Simulation summary

Crystal & Case & Method & Remark & ²⁷Al Fermi contact coupling A$_{iso}$ [MHz] & ²⁷Al anisotropic hyperfine constant b (A∥ = a + 2b) [MHz] \\
\hline
alpha-Al$_2$O$_3$ & Ca–Si complex (CaAl–SiAl), charge +2, spin 1, about C1 symmetry, nucleus: Al with 6 O at 1.80 to 2.15 Å, 5.86 Å from the atom with the most spin & r2SCAN on HSE06 geometries & the isotropic part lacks core polarization & -9.39 & 0.17 \\
AlN & W atom occupying an Al lattice site (WAl), charge +1, spin 1, about C3v symmetry, nucleus: Al with 4 N at 1.87 to 1.90 Å, 3.19 Å from the atom with the most spin, mean of 6 alike & PBEsol on HSE06 geometries & the isotropic part lacks core polarization & 11.3 & 0.99 \\
GaN & Al–Fe complex (AlGa–FeGa), charge 0, spin 5/2, about C1 symmetry, nucleus: Al with 4 N at 1.89 to 1.91 Å, part of the defect, 3.18 Å from the atom with the most spin & r2SCAN on HSE06 geometries & the isotropic part lacks core polarization & 2.73 & 0.63 \\
monoclinic Ga$_2$O$_3$ & Al–Zn complex (AlGa–ZnGa), charge 0, spin 1/2, on the Ga site with 4 O at a mean 1.84 Å and the Ga site with 6 O at a mean 2.00 Å, about C1 symmetry, nucleus: Al with 6 O at 1.87 to 1.99 Å, part of the defect, 1.96 Å from the atom with the most spin & DD-PBE0 on HSE06 geometries & the isotropic part lacks core polarization & -16.8 & 1.03 \\